First-principles data

| Formula | Space group | Method | Result |
|---|---|---|---|
| Li₃Se₈Sn₄ | R-3m | r²SCAN+rVV10 | heat of formation -0.72 eV/atom |
| GeIrU | Pnma | DFT-r2SCAN | heat of formation -0.76 eV/atom |
| ordered Mg₀.₅Zn₀.₅S | Pna2₁ | B3LYP | static εr 7.6 |
| Ag₂CdSSe₃Si(120) surface | Pmn2₁ | DFT-r2SCAN | γ_surf 0.22 J m-2 |